{"compound": "O vacancy occupied by two H in amorphous In-Ga-Zn oxide with In:Ga:Zn = 1:2:1", "system": "mean value over the sites", "method": "HSE06 (relaxed in HSE06) + transition-state theory with r2SCAN prefactors", "remark": "a learned potential made the glass; not checked against measurements", "log10 of the lowest-barrier hop's rate per second (charge 0, H moves among the metals, at 100 °C)": 3.9, "log10 of the lowest-barrier hop's rate per second (charge 0, H moves among the metals, at 250 °C)": 6.4, "log10 of the lowest-barrier hop's rate per second (charge 0, H moves among the metals, at 400 °C)": 7.8}
{"compound": "interstitial H2 in a-InGaZnO with In:Ga:Zn = 10:1:1", "system": "mean of void-adjacent sites", "method": "DD-PBE0 + transition-state theory with r2SCAN prefactors", "remark": "a learned potential made the glass; not checked against measurements", "log10 of the lowest-barrier hop's rate per second (charge 0, from H2 to one H on metal and a hydroxyl, at 100 °C)": 7.1, "log10 of the lowest-barrier hop's rate per second (charge 0, from H2 to one H on metal and a hydroxyl, at 250 °C)": 8.5, "log10 of the lowest-barrier hop's rate per second (charge 0, from H2 to one H on metal and a hydroxyl, at 400 °C)": 9.2}
{"compound": "an O vacancy holding two H in amorphous In-Zn oxide (In:Zn = 2:1)", "system": "mean over sites", "method": "HISS + transition-state theory with r2SCAN prefactors", "remark": "a learned potential made the glass; not checked against measurements; in r2SCAN it would probably ionise first at some sites", "log10 of the lowest-barrier hop's rate per second (charge 0, H moves among the metals, at 100 °C)": -0.4, "log10 of the lowest-barrier hop's rate per second (charge 0, H moves among the metals, at 250 °C)": 3.5, "log10 of the lowest-barrier hop's rate per second (charge 0, H moves among the metals, at 400 °C)": 5.6}
{"compound": "an O vacancy in amorphous In-Ga-Zn oxide (In:Ga:Zn = 1:1:4)", "system": "mean over sites", "method": "HISS + transition-state theory with r2SCAN prefactors", "remark": "a learned potential made the glass; not checked against measurements; in r2SCAN it would probably ionise first at most sites; a larger cell would probably lower r2SCAN's barrier at most sites", "log10 of the lowest-barrier hop's rate per second (charge 0, the vacancy moves, at 100 °C)": -15.5, "log10 of the lowest-barrier hop's rate per second (charge 0, the vacancy moves, at 250 °C)": -7.0, "log10 of the lowest-barrier hop's rate per second (charge 0, the vacancy moves, at 400 °C)": -2.3}
{"compound": "O vacancy holding one H in amorphous In-Ga oxide (In:Ga = 2:1)", "system": "mean value over the sites", "method": "r2SCAN + transition-state theory", "remark": "a learned potential made the glass; not checked against measurements; in r2SCAN it would probably ionise first at some sites", "log10 of the lowest-barrier hop's rate per second (charge +1, from H on metal to a hydroxyl, at 100 °C)": -1.9, "log10 of the lowest-barrier hop's rate per second (charge +1, from H on metal to a hydroxyl, at 250 °C)": 2.3, "log10 of the lowest-barrier hop's rate per second (charge +1, from H on metal to a hydroxyl, at 400 °C)": 4.8}
{"compound": "one H substituting for O in amorphous In-Ga-Zn oxide (In:Ga:Zn = 2:1:2)", "system": "mean value over the sites", "method": "HSE06 + transition-state theory with r2SCAN prefactors", "remark": "a learned potential made the glass; not checked against measurements", "log10 of the lowest-barrier hop's rate per second (charge +1, H moves among the metals, at 100 °C)": -10.2, "log10 of the lowest-barrier hop's rate per second (charge +1, H moves among the metals, at 250 °C)": -3.5, "log10 of the lowest-barrier hop's rate per second (charge +1, H moves among the metals, at 400 °C)": 0.2}
{"compound": "interstitial H in amorphous InGaZnO4 (cooled at 270 K/ps)", "system": "mean over sites", "method": "HSE06 (relaxed in HSE06) + transition-state theory with r2SCAN prefactors", "remark": "a learned potential made the glass; not checked against measurements; in r2SCAN it would probably ionise first at some sites", "log10 of the lowest-barrier hop's rate per second (charge -1, H moves among the metals, at 100 °C)": 2.0, "log10 of the lowest-barrier hop's rate per second (charge -1, H moves among the metals, at 250 °C)": 5.2, "log10 of the lowest-barrier hop's rate per second (charge -1, H moves among the metals, at 400 °C)": 7.0}
{"compound": "O vacancy with two H inside, in non-crystalline In2O3", "system": "mean value over the sites", "method": "DD-PBE0 + transition-state theory with r2SCAN prefactors", "remark": "a learned potential made the glass; not checked against measurements; in r2SCAN it would probably ionise first at some sites", "log10 of the lowest-barrier hop's rate per second (charge 0, from two H on metals to one H on metal and a hydroxyl, at 100 °C)": -2.0, "log10 of the lowest-barrier hop's rate per second (charge 0, from two H on metals to one H on metal and a hydroxyl, at 250 °C)": 2.3, "log10 of the lowest-barrier hop's rate per second (charge 0, from two H on metals to one H on metal and a hydroxyl, at 400 °C)": 4.8}